compound; system; method; remark; C_Q(²H) [MHz]; quadrupolar asymmetry parameter η_Q
amorphous oxide with a metal composition of In:Ga:Zn = 2:1:1; "H atom (of a hydroxyl; nearest O at 0.976 and 2.28 Å; its O has Ga at 1.96 Å (which has 4 O), Ga at 2.20 Å (5 O), In at 2.37 Å (5 O)) at interstitial H (charge -1; as a hydroxyl; nearest metals Ga at 2.5 Å, Ga at 2.6 Å, In at 2.8 Å, Ga at 3.1 Å and Ga at 3.1 Å)"; LAK on r2SCAN geometries; "such values missed their lab check, which had only other elements; a learned potential made the glass; it may ionize in a larger cell; metals trap two of the electrons, and in HSE06 such forms are almost never as stable as charge +1; includes a lasting rearrangement of the glass"; 0.270; 0.01
low-density a-InGaZnO₄ model with ρ = 5.53 g·cm⁻³; "H atom (of a hydroxyl; nearest O at 0.968 and 2.38 Å; its O has Ga at 1.95 Å (which has 4 O), Zn at 2.07 Å (5 O), Zn at 2.36 Å (5 O)) at interstitial H (charge +1; as a hydroxyl; nearest metals Ga at 2.3 Å, Zn at 2.6 Å, Zn at 2.9 Å, Zn at 3.6 Å and Zn at 3.6 Å)"; r2SCAN; "such values missed their lab check, which had only other elements; a learned potential made the glass; includes a lasting rearrangement of the glass"; 0.297; 0.03
amorphous oxide with a metal composition of In:Ga:Zn = 4:1:1; "H atom (neighbours Zn at 1.77 Å (which has 4 O), In at 1.81 Å (5 O); nearest O at 2.45 and 2.52 Å) at interstitial H (charge -1; as H on metal; nearest metals Zn at 1.8 Å, In at 1.8 Å, In at 2.8 Å, Ga at 2.9 Å and In at 3.0 Å)"; LAK on r2SCAN geometries; "such values missed their lab check, which had only other elements; a learned potential made the glass; usually not the lowest form at this charge"; 0.080; 0.03
amorphous In-Ga-Zn oxide (In:Ga:Zn = 3:1:1); "H atom (neighbours Zn at 1.63 Å (which has 3 O), Zn at 1.75 Å (3 O); nearest O at 2.43 and 2.50 Å) at interstitial H (charge -1; as H on metal; nearest metals Zn at 1.6 Å, Zn at 1.7 Å, In at 2.6 Å, In at 2.7 Å and In at 3.5 Å)"; LAK on r2SCAN geometries; "such values missed their lab check, which had only other elements; a learned potential made the glass; usually not the lowest form at this charge; includes a lasting rearrangement of the glass"; 0.049; 0.83
amorphous In-Ga-Zn oxide (In:Ga:Zn = 1:3:6); "H atom (of a hydroxyl; nearest O at 1.020 and 1.54 Å; its O has Zn at 1.94 Å (which has 4 O), Zn at 2.03 Å (5 O), Zn at 2.07 Å (4 O)) at interstitial H (charge +1; as a hydroxyl; nearest metals Zn at 2.2 Å, Zn at 2.4 Å, Zn at 2.4 Å, Ga at 2.6 Å and Zn at 2.8 Å)"; HSE06 on r2SCAN geometries; "such values missed their lab check, which had only other elements; a learned potential made the glass; includes a lasting rearrangement of the glass"; 0.150; 0.06
amorphous In-Ga oxide (In:Ga = 1:1); "H atom (neighbours Ga at 1.54 Å (which has 3 O); nearest O at 2.35 and 2.64 Å; H at 2.21 Å) at an O vacancy holding two H (charge 0; as two H on metals; the missing O was bonded to 1 In and 2 Ga; nearest metals Ga at 1.9 Å, Ga at 2.0 Å, In at 2.2 Å, In at 3.5 Å and Ga at 3.7 Å)"; r2SCAN; "such values missed their lab check, which had only other elements; a learned potential made the glass"; 0.086; 0.14
a-In₂O₃; "H atom (neighbours In at 1.83 Å (which has 5 O), In at 1.86 Å (4 O); nearest O at 2.43 and 2.75 Å; H at 2.09 Å) at an O vacancy holding two H (charge 0; as two H on metals; the missing O was bonded to 4 In; nearest metals In at 1.8 Å, In at 2.4 Å, In at 2.5 Å, In at 3.1 Å and In at 3.7 Å)"; HSE06 on r2SCAN geometries; "such values missed their lab check, which had only other elements; a learned potential made the glass"; 0.070; 0.28
indium zinc oxide (amorphous, 5 In per 1 Zn); "H atom (neighbours In at 1.83 Å (which has 4 O), In at 2.06 Å (5 O), In at 2.10 Å (4 O); nearest O at 2.42 and 2.56 Å; H at 2.29 Å) at an O vacancy holding two H (charge 0; as two H on metals; the missing O was bonded to 3 In; nearest metals In at 2.0 Å, In at 2.1 Å, In at 2.3 Å, In at 2.8 Å and In at 3.3 Å)"; LAK on r2SCAN geometries; "such values missed their lab check, which had only other elements; a learned potential made the glass; the sign means little, as η is near 1"; 0.047; 0.96
indium zinc oxide (amorphous, 1 In per 3 Zn); "H atom (neighbours In at 1.77 Å (which has 4 O), In at 2.08 Å (5 O); nearest O at 2.47 and 2.48 Å; H at 2.09 Å) at an O vacancy holding two H (charge 0; as two H on metals; the missing O was bonded to 3 In and 1 Zn; nearest metals In at 2.1 Å, Zn at 2.1 Å, In at 2.2 Å, In at 2.6 Å and Zn at 2.9 Å)"; LAK on r2SCAN geometries; "such values missed their lab check, which had only other elements; a learned potential made the glass"; 0.053; 0.68
indium zinc oxide (amorphous, 1 In per 1 Zn); "H atom (of a hydroxyl; nearest O at 1.010 and 1.59 Å; its O has Zn at 1.99 Å (which has 4 O), In at 2.19 Å (4 O), In at 2.35 Å (6 O)) at an O vacancy holding two H (charge +2; as one H on metal and a hydroxyl; the missing O was bonded to 2 In and 1 Zn; nearest metals Zn at 1.9 Å, In at 2.0 Å, In at 2.3 Å, In at 3.2 Å and In at 3.4 Å)"; LAK on r2SCAN geometries; "such values missed their lab check, which had only other elements; a learned potential made the glass"; 0.163; 0.05
amorphous In-Ga-Zn oxide (In:Ga:Zn = 2:1:2); "H atom (of a hydroxyl; nearest O at 0.993 and 1.82 Å; its O has In at 2.21 Å (which has 6 O), In at 2.32 Å (6 O), In at 2.34 Å (5 O)) at interstitial H (charge +1; as a hydroxyl; nearest metals In at 2.5 Å, Ga at 2.7 Å, In at 2.7 Å, In at 2.9 Å and Ga at 2.9 Å)"; LAK on r2SCAN geometries; "such values missed their lab check, which had only other elements; a learned potential made the glass"; 0.215; 0.05
a-Ga₂O₃; "H atom (neighbours Ga at 1.56 Å (which has 3 O), Ga at 1.97 Å (4 O); nearest O at 2.19 and 2.55 Å) at an O vacancy holding two H (charge 0; as two H on metals; the missing O was bonded to 4 Ga; nearest metals Ga at 1.8 Å, Ga at 2.1 Å, Ga at 2.2 Å, Ga at 2.3 Å and Ga at 3.2 Å)"; LAK on r2SCAN geometries; "such values missed their lab check, which had only other elements; a learned potential made the glass"; 0.086; 0.31
amorphous In-Ga-Zn oxide (In:Ga:Zn = 3:1:2); "H atom (neighbours In at 1.88 Å (which has 5 O), In at 2.05 Å (4 O); nearest O at 2.56 and 2.57 Å) at an O vacancy holding two H (charge 0; as two H on metals; the missing O was bonded to 2 In and 1 Ga; nearest metals Ga at 1.8 Å, In at 2.1 Å, In at 2.4 Å, Ga at 3.4 Å and Zn at 3.5 Å)"; r2SCAN; "such values missed their lab check, which had only other elements; a learned potential made the glass"; 0.036; 0.61
amorphous oxide with a metal composition of In:Ga:Zn = 2:3:1; "H atom (neighbours Ga at 1.61 Å (which has 4 O), In at 2.19 Å (5 O); nearest O at 2.49 and 2.59 Å) at an O vacancy holding one H (charge +1; as H on metal; the missing O was bonded to 1 In and 2 Ga; nearest metals Ga at 1.8 Å, In at 2.2 Å, Ga at 2.9 Å, Ga at 3.4 Å and Ga at 3.6 Å)"; LAK on r2SCAN geometries; "such values missed their lab check, which had only other elements; a learned potential made the glass; includes a lasting rearrangement of the glass"; 0.064; 0.31
amorphous Ga-Zn oxide (Ga:Zn = 1:5); "H atom (neighbours Ga at 1.62 Å (which has 3 O), Zn at 1.79 Å (3 O); nearest O at 2.75 and 2.77 Å; H at 1.86 Å) at an O vacancy holding two H (charge +2; as one H on metal and a hydroxyl; the missing O was bonded to 2 Ga and 1 Zn; nearest metals Ga at 1.4 Å, Zn at 1.9 Å, Ga at 2.3 Å, Zn at 3.6 Å and Zn at 3.6 Å)"; r2SCAN; "such values missed their lab check, which had only other elements; a learned potential made the glass; includes a lasting rearrangement of the glass"; 0.072; 0.36
amorphous Ga-Zn oxide (Ga:Zn = 1:2); "H atom (neighbours Ga at 1.68 Å (which has 4 O), Zn at 1.71 Å (3 O); nearest O at 2.45 and 2.68 Å) at an O vacancy holding one H (charge +1; as H on metal; the missing O was bonded to 1 Ga and 3 Zn; nearest metals Ga at 1.8 Å, Zn at 1.9 Å, Zn at 2.4 Å, Zn at 3.0 Å and Zn at 3.2 Å)"; LAK on r2SCAN geometries; "such values missed their lab check, which had only other elements; a learned potential made the glass"; 0.077; 0.25
amorphous In-Ga-Zn oxide (In:Ga:Zn = 4:2:3); "H atom (neighbours Ga at 1.52 Å (which has 3 O); nearest O at 2.15 and 2.50 Å) at an O vacancy holding one H (charge -1; as H on metal; the missing O was bonded to 2 In and 2 Ga; nearest metals In at 1.5 Å, Zn at 1.7 Å, In at 2.3 Å, Ga at 2.8 Å and Ga at 3.7 Å)"; LAK on r2SCAN geometries; "such values missed their lab check, which had only other elements; a learned potential made the glass; metals trap two of the electrons, and in HSE06 such forms are almost never as stable as charge +1"; 0.090; 0.01
amorphous oxide with a metal composition of In:Ga:Zn = 1:2:1; "H atom (of a hydroxyl; nearest O at 0.984 and 1.70 Å; its O has Ga at 2.05 Å (which has 5 O), Ga at 2.20 Å (4 O), In at 2.40 Å (7 O)) at interstitial H (charge -1; as a hydroxyl; nearest metals Ga at 2.5 Å, Ga at 2.6 Å, Ga at 2.6 Å, Ga at 2.6 Å and In at 2.6 Å)"; r2SCAN; "such values missed their lab check, which had only other elements; a learned potential made the glass; metals trap two of the electrons, and in HSE06 such forms are almost never as stable as charge +1"; 0.225; 0.04
amorphous In-Ga oxide (In:Ga = 2:1); "H atom (neighbours In at 1.86 Å (which has 6 O), In at 2.11 Å (3 O); nearest O at 2.47 and 2.62 Å) at an O vacancy holding one H (charge -1; as H on metal; the missing O was bonded to 2 In and 1 Ga; nearest metals In at 1.4 Å, In at 1.9 Å, Ga at 2.2 Å, In at 3.4 Å and In at 3.4 Å)"; LAK on r2SCAN geometries; "such values missed their lab check, which had only other elements; a learned potential made the glass; metals trap two of the electrons, and in HSE06 such forms are almost never as stable as charge +1"; 0.042; 0.19
amorphous In-Ga-Zn oxide (In:Ga:Zn = 1:1:4); "H atom (neighbours Ga at 1.68 Å (which has 3 O), Zn at 1.73 Å (3 O); nearest O at 2.79 and 2.85 Å) at an O vacancy holding one H (charge +1; as H on metal; the missing O was bonded to 1 Ga and 2 Zn; nearest metals Ga at 1.7 Å, Zn at 1.9 Å, Zn at 2.9 Å, Ga at 3.4 Å and Zn at 3.4 Å)"; LAK on r2SCAN geometries; "such values missed their lab check, which had only other elements; a learned potential made the glass"; 0.065; 0.35
amorphous In-Ga-Zn oxide (In:Ga:Zn = 1:3:2); "H atom (neighbours Ga at 1.57 Å (which has 3 O); nearest O at 2.48 and 2.65 Å) at an O vacancy holding one H (charge -1; as H on metal; the missing O was bonded to 1 In and 3 Ga; nearest metals Ga at 1.8 Å, Ga at 2.2 Å, In at 2.2 Å, Ga at 2.4 Å and Ga at 3.0 Å)"; HSE06 on r2SCAN geometries; "such values missed their lab check, which had only other elements; a learned potential made the glass; metals trap two of the electrons, and in HSE06 such forms are almost never as stable as charge +1; includes a lasting rearrangement of the glass"; 0.075; 0.06
amorphous oxide with a metal composition of In:Ga:Zn = 5:1:3; "H atom (of a hydroxyl; nearest O at 0.966 and 2.49 Å; its O has Ga at 1.90 Å (which has 4 O), Zn at 1.99 Å (4 O)) at interstitial H (charge +1; as a hydroxyl; nearest metals Ga at 2.4 Å, Zn at 2.5 Å, Zn at 2.6 Å, Zn at 3.1 Å and Ga at 3.2 Å)"; LAK on r2SCAN geometries; "such values missed their lab check, which had only other elements; a learned potential made the glass; includes a lasting rearrangement of the glass"; 0.299; 0.06
amorphous oxide with a metal composition of In:Ga:Zn = 5:1:6; "H atom (neighbours Zn at 1.75 Å (which has 3 O), Zn at 1.80 Å (4 O); nearest O at 2.55 and 2.75 Å) at interstitial H (charge -1; as H on metal; nearest metals Zn at 1.7 Å, Zn at 1.8 Å, Zn at 2.7 Å, Zn at 3.1 Å and Zn at 3.2 Å)"; HSE06 on r2SCAN geometries; "such values missed their lab check, which had only other elements; a learned potential made the glass; usually not the lowest form at this charge; the sign means little, as η is near 1"; -0.033; 0.95
gallium zinc oxide (amorphous, 2 Ga per 1 Zn); "H atom (neighbours Ga at 1.69 Å (which has 4 O), Ga at 1.76 Å (5 O); nearest O at 2.45 and 2.46 Å) at interstitial H (charge -1; as H on metal; nearest metals Ga at 1.7 Å, Ga at 1.8 Å, Ga at 3.2 Å, Ga at 3.3 Å and Ga at 3.6 Å)"; r2SCAN; "such values missed their lab check, which had only other elements; a learned potential made the glass; usually not the lowest form at this charge; includes a lasting rearrangement of the glass"; 0.054; 0.63